Formula, Symmetry, Theory, Density [g/cm³], Mean distance to the nearest neighbour [Å], Lattice constant a [Å], Mean distance from Rb to its 8 nearest neighbours [Å], observed
CsCl-type RbBr, Pm-3m, DFT (r2SCAN), 3.904, 3.575, 4.128, 3.575, "RbBr (Fm-3m): density = 3.35 g/cm³ (single crystal, 300 K)"